Simulation summary

Compound, Space group, System, Method, Remark, Effective mass of electrons [mₑ]
vacancy-ordered double perovskite Cs2TeCl6, Fm-3m, -1% uniaxial strain along [110], DFT-LDA, doubtful, 0.48
Cd₂Zn₄S₃Te₃, "Cm, No. 8", +3% biaxial (001) strain at constant perpendicular cell length, r2SCAN+D3(BJ)-ATM, -, 0.13
ScInO3, R32, +2% biaxial strain in the (0001) plane, mBJ, doubtful: the differences between the cells may be largely numerical noise or rounding, 0.48
InGaSe₂, "P6̄m2, No. 187", +0.8% biaxial strain parallel to (0001), PBE+D3(BJ), -, 0.07
Mg₄CdO₅, "R3̄m, No. 166", -, r²SCAN, -, 0.46
Ge₂Si₃, "R3m, No. 160", +1% biaxial strain parallel to (0001), GFN1-xTB (tight binding), -, 0.33
In₂YAlN₄, "I4̄, No. 82", -, LAK, -, 0.29
PbSi₉, "I4̄, No. 82", -, GLLB-SC, -, 0.27